First-principles data

Q: What does PBEsol on r2SCAN+rVV10 geometries give for a free-standing (100) slab of polar orthorhombic (Pca21) ZrO2 with 6 cation layers (polar c axis, coverage of 2 HCl per 26 Å² on each face) (remark: not checked against measurements)?
A: The specific surface energy (mean of both faces, relative to the crystal and free HCl at 0 K) is -0.1 J m⁻², the energy with respect to the bulk monoclinic (P21/c) phase and isolated HCl at 0 K is 19.5 meV per cation, the ΔE_bulk of the parent phase relative to the m-phase (P21/c) is 52.3 meV per cation and the ΔE per adsorbed HCl with respect to the clean film (negative when adsorption is favored) is -1.268 eV.

Q: What does PBEsol on r2SCAN+rVV10 geometries give for a free-standing (100) slab of nonpolar orthorhombic (Pbcn) Hf0.5Zr0.5O2 with 6 cation layers (Miller indices referred to a 4.9 × 5.7 × 5.2 Å cell, alternating Hf and Zr planes, clean surface) (remark: not checked against measurements)?
A: The specific surface energy (mean of both faces) is 1.9 J m⁻², the relative energy ΔE referenced to monoclinic P21/c bulk is 719.6 meV per cation, the ΔE_bulk of the parent phase relative to the m-phase (P21/c) is 146.2 meV per cation and the unsigned vacuum potential jump ΔV_vac between opposite faces is 0.00 eV.

Q: What does RPBE//rev-vdW-DF2 give for HfSi (201) (space group Pnma) (outer planes as cut: HfSi/Si/Si/HfSi at depths of 0.0/0.6/0.9/1.6 Å, axes: 6.9 × 3.8 × 5.2 Å) (remark: not checked against measurements)?
A: The specific surface energy (at mid-range chemical potentials) is 2.4 J m⁻².

Q: What does PBEsol on r2SCAN+rVV10 geometries give for a free-standing (101) slab of polar orthorhombic (Pca21) HfO2 with 8 cation layers (polarization along c, 1 NH2⁻ adsorbed on the positive surface and 1 H⁺ on the negative surface per 36 Å² cell) (remark: not checked against measurements)?
A: The specific surface energy (mean of both faces, relative to the crystal and free NH3 at 0 K) is 1.4 J m⁻², the energy with respect to the bulk monoclinic (P21/c) phase and isolated NH3 at 0 K is 453.8 meV per cation, the ΔE_bulk of the parent phase relative to the m-phase (P21/c) is 60.0 meV per cation and the reaction energy ΔE per +/− charge pair deposited on the surfaces of the adsorbate-free slab, with NH3 as reactant (negative if downhill) is -2.648 eV.

Q: What does LDA on r2SCAN+rVV10 geometries give for a free-standing (001) film of 6 cation layers cut from β (C2/m) Ga2O3 (indexed on a 12.2 × 3.0 × 5.8 Å cell, 2×1 cell, with 5 H2O taken up on each face per 37 Å² cell) (remark: the same calculation in r2SCAN+rVV10 missed its lab check)?
A: The specific surface energy (mean of both faces, relative to the crystal and free H2O at 0 K) is -1.8 J m⁻² and the ΔE per adsorbed H2O with respect to the clean film (negative when adsorption is favored) is -1.619 eV.